First-principles data

| crystal | space group | system | theory | remark | result |
|---|---|---|---|---|---|
| ZnGaInO4 | P2/m, monoclinic | Al-Li pair (Al_Zn–Li_Zn), Ga and Zn ordered in rows, charge 0, atom: O with 2 Ga at 1.87 to 2.03 Å, 1 Li at 1.96 Å and 1 Zn at 1.96 Å, 2.0 Å from the defect | DFT-r2SCAN | - | Bader charge of O (ground state) -1.32 e; change in the Bader charge of O (from the perfect crystal) -0.02 e |
| α-cristobalite SiO2(101) with 4.9 single silanols per nm² | - | N atom (in C8H19MoN2O; bonded to C and Mo) of the adsorbed product of the step O-Mo(NtBu)2(NMe2)* + H2O → O-Mo(NtBu)2(OH)* + HNMe2 (earlier: Mo(NtBu)2(NMe2)2 binds at O-H and loses NMe2 as HNMe2), coverage 0.61 per nm² | PBEsol ΔSCF on r2SCAN+rVV10 geometries | its lab check passed, but had no case like this; the product may have lower forms | core-level N 1s binding energy (from the vacuum level of the adsorbate-free surface, calibrated to one measured line) 403.62 eV |
| Ru(10-11) with adsorbed SiOC(CH3)(CHC(CH3)(O)) | - | - | rev-vdW-DF2 | this method missed its lab check | formation energy (against CH4(g), H2O(g), SiH4(g) and H2(g)) 1.38 eV |
| monoclinic HfO2 | - | In-vacancy pair (In_Hf–V_O), charge -2, spin 1/2, on the O site with 3 Hf at a mean 2.08 Å, about C1 symmetry, nucleus: Hf with 6 O at 2.10 to 2.24 Å, with the most spin | r2SCAN on HSE06 geometries | - | net spin on the atom (in its Voronoi cell) 0.354 electrons |
| Ir_Pt point defect in suspended monolayer 1T-PtSe2 | - | - | r2SCAN+rVV10 + spin-orbit coupling | such values missed their lab check | transition level above valence band (+1/0) -0.30 eV; transition level below conduction band (+1/0) 1.70 eV; transition level relative to the vacuum level (+1/0) -6.05 eV; transition level above valence band (0/-1) 0.48 eV; transition level below conduction band (0/-1) 0.91 eV; transition level relative to the vacuum level (0/-1) -5.27 eV |